CH3N adsorbed on Si-terminated ZrSi2(021) (axes c < a < b) by rev-vdW-DF2 -> shortest adsorbate-to-substrate N–Si bond distance 1.77 Å, shortest adsorbate-to-substrate N–Zr bond distance 2.29 Å, C-H bond length of the adsorbed species 1.10 Å, C-N bond length of the adsorbed species 1.48 Å